formula  symmetry  case  method  result
Rh4Ru  #166  (10-11)-oriented surface, film 6.9 angstroms in thickness  HSE  calculated E_gap 0.00 eV
Al31GaHf8Ti8  #160  -  r²SCAN  unit cell dimension a 10.38 Å; length of lattice vector c 25.40 Å